Simulation summary

ordered Cd0.25Hg0.25Zn0.5Te0.25Se0.75 (Cm) by hybrid DFT (HSE06) -> volume 27.5 Å³/atom
Nb2Zr2CN3 (Cmmm) by MACE-MPA-0 (machine-learned potential) -> volume 11.8 Å³/atom
MoNbSi (P-62m) by DFT (PBEsol) -> volume 15.1 Å³/atom
InYAgNaI6 (R3), biaxially strained by -2% in the (0001) plane by hybrid DFT (HSE06) -> volume 39.9 Å³/atom